- yttrium niobium oxide (YNbO4) (P2_1/c, monoclinic): DFT (r2SCAN) mean distance between the yttrium site and the 6 closest atoms 2.264 angstrom
- HfZrPt2Ga4 (Amm2): DFT (r2SCAN) (remark: without LO-TO splitting) highest Γ-point phonon frequency 249 cm-1
- LaRhPdAu intermetallic (Pmmm, orthorhombic): TPSS DOS near EF (about ±0.2 eV) 0.433 states/eV per atom, mean carrier speed at the Fermi energy 4.970 10⁵ m/s
- CaZn2 intermetallic (Fd-3m, cubic): DFT (r2SCAN) electron-phonon mass enhancement parameter λ 0.489, electronic mean free path ℓ at 300 K 7.064 nm
- W10CuAg intermetallic (Immm, orthorhombic): DFT (LDA) DOS near EF (about ±0.4 eV) 0.866 states/eV per atom
- TaSiP2 (Amm2, orthorhombic): hybrid DFT (HSE06) (remark: without LO-TO splitting) highest Γ-point phonon frequency 494 cm-1
- BeZn4Se2Te3 (Cm, monoclinic), under 3 GPa: PBEsol+U volume per atom 23.0 A^3/atom
- SrGdZn2Ga2 intermetallic (P-3m1, trigonal): PET-OMat-S (machine-learned potential) (remark: without LO-TO splitting) highest Γ-point phonon frequency 188 cm-1
- Ge8SiC (Imm2, orthorhombic), -3.6% (001) biaxial strain, out-of-plane dimension fixed: DFT (r2SCAN) mean nearest-neighbor separation 2.275 angstrom, distance from carbon to the closest atom in its first coordination shell 2.122 angstrom, longest C–neighbour distance in the first coordination sphere 2.122 angstrom
- BaAgSn intermetallic (Imm2, orthorhombic): hybrid DFT (HSE06) computed Eg 0.00 eV
- MgTl2SiTe4 (I-42m), +1.5% uniaxial strain along [100]: DFT-PBEsol strain energy 0.562 meV atom⁻¹, longitudinal stress in uniaxial tension (+) or compression (−) 0.394 GPa
- Cd5PbSSe5 (R3, rhombohedral), same cell size and shape as Cd5HgSSe5: PET-MAD-S 1.6 (machine-learned potential) (remark: doubtful: a control may not isolate what it is meant to, or may not be quite as described) minimum optical phonon frequency ω_min at the Γ point (imaginary modes negative) 22.15 cm-1
- lanthanum titanium oxide (La6Ti3O2) (I4/mmm, tetragonal): MACE-MPA-0 (machine-learned potential) Hill-averaged shear modulus GH 16.09 GPa, Hill-averaged Young's modulus 42.47 GPa, elastic modulus C11 70.34 GPa, elastic modulus C12 26.76 GPa, elastic modulus C13 31.48 GPa, elastic modulus C33 42.54 GPa
- nickel mercury fluoride (NiHgF6) (R-3, rhombohedral): DFT (r2SCAN) (remark: doubtful: two programs disagree under PBEsol) reciprocal of the direction-averaged inverse hole effective mass 3.654 m_0
- ordered CdBeS1.5Se0.5 (Amm2, orthorhombic): DFT (r2SCAN) formation energy -0.89 eV/atom
- sodium gold iodide (Na3AuI2) (I4/mmm, tetragonal): PET-MAD-S 1.6 (machine-learned potential) minimum optical phonon frequency ω_min at the Γ point (imaginary modes negative) 24.28 cm-1